a vacuum-separated HfO2 (001) slab containing 2 cation planes and constructed from the non-centrosymmetric orthorhombic structure (space group Pca2_1) (polar c axis, 2 O replaced by 2 F apiece on each surface per 26 Å² cell, faces labeled by the as-cut polarization) was studied in PBEsol on r2SCAN+rVV10 geometries (remark: not checked against measurements), where its relative energy of the parent bulk polymorph, referenced to bulk monoclinic P21/c equals 60.0 meV per cation.
An N atom (bonded to 2 C and Zr; one of 3 alike) of intact adsorbed Zr(NMe2)4 on Ru(0001) with 1 ML of H in fcc sites (coverage = 0.99/nm2) was studied in PBEsol ΔSCF on r2SCAN+rVV10 geometries (remark: not checked against measurements; partly dissociated, with a bond stretched by over 18%; a bond of the surface opens; the hole is probably overscreened in this small cell; a charge-transfer final state, so the main line may lie higher), where its ΔBE(N 1s) vs. N bonded to 2 C and Zr in Zr(NMe2)4(g), after adding the work function Φ of the adsorbate-free surface equals -0.25 eV.
A Ga–Fe defect pair (Ga_{Si}–Fe_{i}) in silicon-I (charge 0, spin 3/2, about C3v symmetry, nucleus: Si with 4 Si at 2.34 to 2.36 Å, 4.79 Å from the atom with the most spin, mean of 3 alike) was studied in HSE06, where its spin density integrated over the atom's Voronoi cell equals 0.001 electrons, its l = 0 projected spin population in the atom's PAW sphere equals -0.001 electrons and its atomic d spin population ρd (PAW sphere) equals 0.001 electrons.
N on O's site in amorphous In-Zn oxide (In:Zn = 1:2) (at an O site originally bonded to In at 2.11 Å, In at 2.13 Å, In at 2.26 Å, In at 2.32 Å) was studied in HSE06 (remark: a learned potential made the glass; not checked against measurements, and a related check on crystals missed; one site in one model; includes a lasting rearrangement of the glass), where its transition level (+1/−1) above Ev equals 1.46 eV.
an isolated pair of neutral Mn and Pt atoms (lowest electronic state found, classical scattering by the repulsive part of the potential, Mn striking Pt at rest, by laboratory energy) was studied in scalar-relativistic r2SCAN (remark: not checked against measurements), where its nuclear stopping cross-section εn at an incident energy of 128 eV equals 183 eV Å², its nuclear stopping cross-section εn at an incident energy of 384 eV equals 357 eV Å², its nuclear stopping cross-section εn at an incident energy of 1282 eV equals 691 eV Å² and its nuclear stopping cross-section εn at an incident energy of 3845 eV equals 1150 eV Å².
the SbCl + F⁻ channel of DEA to gaseous SbFCl was studied in CCSD(T)//ωB97X-D3(BJ) (remark: not checked against measurements), where its thermodynamic energy threshold E_thr at 0 K equals 1.01 eV.
the gas-phase reaction cyclo[CH2CH2CH2CH2CH2CH2CH2CH2] → cyclo[CH2CH2CH2CH2CH2CH2CH2CH] + H was studied in ωB97M-V//PBE0-D3(BJ), where its enthalpy of reaction at 298 K equals 391.6 kJ mol⁻¹.
Within rev-vdW-DF2, Al(CH3)3Br* dissociation to Al(CH3)3* + Br* on the Al3Sc(111) surface exposing both Al and Sc (remark: this method puts whole depositions too far uphill; an adsorbate has partly split) is found to have a ΔE of reaction with adsorbates at infinite separation of -0.41 eV.
cyclo[CCCH2CCCHCHCH] adsorbed on Al/Ir-terminated IrAl(110) was studied in r2SCAN+rVV10//rev-vdW-DF2 (remark: the same calculation in rev-vdW-DF2 missed its lab check), where its formation energy referenced to gas-phase CH4 and H2 equals 10.66 eV.
Cu (space group Fm-3m) (under a constant hydrostatic pressure of 8 GPa, in shear on (111) along [11-2], other stresses relaxed, stress and strain counted from the hydrostatic state) was studied in r²SCAN, where its length of the most stretched Cu–Cu bond at 12.2% shear strain equals 2.618 Å, its length of the most stretched Cu–Cu bond at 14% shear strain equals 2.637 Å and its length of the most stretched Cu–Cu bond at 17.5% shear strain equals 2.675 Å.
Heusler Rh2CuSn (r2SCAN lattice parameters and atomic positions) was studied in GGA-PBEsol, where its ρ₀λ product (constant mean free path approximation) equals 13.6 ×10⁻¹⁶ Ω m².
Within B2GP-PLYP-D3(BJ)//ωB97X-D3(BJ), the gas-phase dissociative ionization e⁻ + ZnCl2(py) → ZnCl2⁺ + pyridine + 2 e⁻ (py: pyridine) (remark: not checked against measurements) is found to have a thermodynamic energy threshold E_thr at 0 K of 12.86 eV.